Ge(100)-(2×1) with one OH and one H coadsorbed on each dimer in a non-alternating arrangement along the row, Si atom (in Cl5Si2; bonded to 3 Cl and Si) of the adsorbed product of the step O-H* + Si2Cl6 → O-Si(SiCl3)Cl2* + HCl (SiCl3 = trichlorosilyl), surface coverage 0.78 nm⁻² by PBEsol ΔSCF on r2SCAN+rVV10 geometries (remark: not checked against measurements; the product may have lower forms) -> core-level Si 2p3/2 binding-energy shift (relative to Si bonded to 3 Cl and Si in gaseous Si2Cl6) -1.33 eV
hydroxyl-terminated hexagonal La2O3(0001) with a surface OH density of 10.0 nm⁻², Si atom (in Cl5Si2; bonded to 2 Cl and Si, and to O of the surface) of the adsorbed product of the step O-H* + Si2Cl6 → O-Si(SiCl3)Cl2* + HCl (SiCl3 = trichlorosilyl), surface coverage 0.83 nm⁻² by r2SCAN ΔSCF on r2SCAN+rVV10 geometries (remark: not checked against measurements; one of several forms of this termination; the surface is metastable, as it has a lower form; the product may have lower forms; a little less sure, as it converged slowly) -> core-level Si 2p3/2 binding-energy shift (relative to Si bonded to 3 Cl and Si in gaseous Si2Cl6) -3.74 eV, final-state (screening) part of the Si 2p3/2 shift (relative to Si bonded to 3 Cl and Si in gaseous Si2Cl6) -0.95 eV